* LuSc2N3 in Immm, under uniaxial strain of +0.8% in the [001] direction: r²SCAN computed band gap 0.24 eV
* Ge2SbAsTe5 in P3m1, -1% biaxial strain in the (0001) plane: PBE0@PBE (remark: doubtful: the step to a band edge, which was taken from another method's bands, may not hold here) computed band gap 0.85 eV
* gray As in R-3m: LDA (remark: doubtful: it includes the strain energy of another functional's geometry) energy relative to the Cmce structure -53.76 meV/atom
* LaPt2GeSi in Pmm2, +4.5% (100) biaxial strain: r²SCAN computed band gap 0.00 eV